Q: What does LAK give for AgNiP in F-43m (in the CuNiP lattice)?
A: The total magnetic moment per atom is 0.00 μ_B/atom.

Task: estimate the r2SCAN result for anti-ThCr2Si2-type BiEr2O2 in I4/mmm.
Answer: total magnetic moment per atom 1.13 μ_B/atom

Q: What does r2SCANh give for CrTiSi3C5 in P3m1 (+0.5% biaxial strain in the (0001) plane)?
A: The total magnetic moment per atom is 0.20 μ_B/atom.

Q: What does HISS give for Ag3Co2 in R-3m (remark: doubtful: it relaxed to a cell whose proportions differ from the given one's by over 8%)?
A: The total magnetic moment per atom is 0.77 μ_B/atom.

Q: What does WC give for AuCrS2 in R-3m ((10-10) in-plane biaxial strain of +2%)?
A: The total magnetic moment per atom is 0.00 μ_B/atom.

Task: estimate the r2SCAN result for C2NiPr in Amm2.
Answer: total magnetic moment per atom 0.63 μ_B/atom

Task: estimate the PBEsol result for Mg6NbPb3V2 in C2/m.
Answer: total magnetic moment per atom 0.38 μ_B/atom

Task: estimate the r2SCAN result for AlCo3Pt2 in P2/m (remark: doubtful: the cell isn't fully relaxed).
Answer: total magnetic moment per atom 0.98 μ_B/atom

Task: estimate the PBEsol result for Co2NNiZn in P4/mmm.
Answer: total magnetic moment per atom 0.24 μ_B/atom

Q: What does r2SCAN give for Co3Ge in I4/mmm (remark: doubtful)?
A: The total magnetic moment per atom is 0.96 μ_B/atom.

Q: What does LDA give for AsF6NiRb in P3?
A: The total magnetic moment per atom is 0.22 μ_B/atom.

Q: What does optB86b-vdW give for CoPt2 in Immm (in the RhPt2 lattice)?
A: The total magnetic moment per atom is 0.88 μ_B/atom.